DFT results

According to r²SCAN, SiGe3O8 [P-4] (-2.4% biaxial strain in the (001) plane) has a volume of 15.1 Å³ per atom.

At the r²SCAN level, Al3 As3 Ga1 P1 [R3m] shows a volume of 22.2 Å³ per atom.

At the GFN1-xTB (tight binding) level, B2AsP [R3m] (2 + 2 superlattice) shows a volume of 12.5 Å³ per atom.

According to HISS+SOC, TiIr7 intermetallic [Fm-3m] (+2% biaxial strain in the (001) plane) has a volume of 14.2 Å³ per atom.

At the r²SCAN-L level, Al4NAs3 [Amm2] (+3% biaxial strain in the (010) plane) shows a volume of 20.0 Å³ per atom.

At the PBEsol level, WRh2Al intermetallic [P4/mmm] shows a volume of 13.8 Å³ per atom.

According to MS2, CoAuIn3 intermetallic [P3m1] (at 6 GPa) has a volume of 18.2 Å³ per atom.

At the MACE-MPA-0 (machine-learned potential) level, S1 Te1 Zn2 [P3m1] (+2% uniaxial strain along [11-20]) shows a volume of 25.2 Å³ per atom.